Simulation summary

## violarite (FeNi2S4) [Fd-3m]
PBE results
DOS within ~0.4 eV of E<sub>F</sub>: 0.546 states/eV per atom

## CoAg3 [Pmm2], -3% uniaxial strain along [100]
PBEsol results
unit-cell parameter a: 2.647 Å
length of lattice vector b: 4.603 Å
length of lattice vector c: 4.941 Å
density: 10.55 g cm⁻³
mean NN distance: 2.647 Å
minimum distance from Co to its nearest neighbors: 2.647 Å

## GaAl2Bi3 [P3m1]
PBEsol results
average volume per atom: 31.9 Å³ per atom

## BiSb [R3m]
LDA results
G<sub>VRH</sub>: 23.75 GPa
Young's modulus (Voigt–Reuss–Hill average): 59.94 GPa
relative energy E<sub>rel</sub> (reference: P21/m structure): -10.21 meV atom⁻¹

## sphalerite (ZnS), (001) biaxial strain, ε = +2.4%
PBE results
hole effective mass (harmonic mean over directions): 0.359 m0
strain-induced change in total energy: 5.716 meV atom⁻¹
mean in-plane stress (negative in compression): 1.952 GPa
lab value: unstrained ZnS (zincblende, F-43m): hole mass = 0.59 m_e (300 K)

## SnCdSe<sub>2</sub>, 2D slab
SevenNet-l3i5 (machine-learned potential) results
E<sub>f</sub>: -0.39 eV atom⁻¹

## OsSnO [Pmn21]
HSE06@PBE results
remark: doubtful: the step to a band edge, which was taken from another method's bands, may not hold here
calculated band gap: 1.32 eV

## YScO3 [Pnma], +4.5% biaxial strain in the (001) plane
PBE results
calculated band gap: 4.12 eV
lab value: YScO3 (phase not stated): band gap = 5.8 eV (film, co-sputtered on Ge)

## Co10Pd5Ni [Pm], +1% uniaxial strain along [001]
EAM (force field) results
average volume per atom: 12.5 Å³ per atom

## MgZn<sub>3</sub>Se<sub>4</sub> [Cm]
HSEsol results
calculated minimum vertical band gap: 2.547 eV

## FeSbAsS [P4/nmm]
LDA results
calculated band gap: 0.00 eV

## MnCu<sub>3</sub> [Cmmm], uniaxial [010] strain of +1.5%
PBE results
remark: not the ground state
DOS within ~0.2 eV of E<sub>F</sub>: 0.450 states/eV per atom
average Fermi velocity: 4.582 10⁵ m/s
spin polarization ratio near the Fermi energy: -34.32 %
highest spin magnetic moment among all atomic sites: 3.385 Bohr magnetons